| formula | space group | functional | remark | mixing energy relative to BP and BN in the Fm-3m structure [meV per atom] |
|---|---|---|---|---|
| B4PN3 | Pm-3m | GFN1-xTB (tight binding) | doubtful: the cell and its end members may not have kept one structure | 394.1 |
| B4P3N | Pm-3m | DFT-r2SCAN | doubtful: it includes the strain energy of another functional's geometry | 291.8 |
| B2PN | No. 123 | DFT-PBE | doubtful: the cell and its end members may not have kept one structure | 515.5 |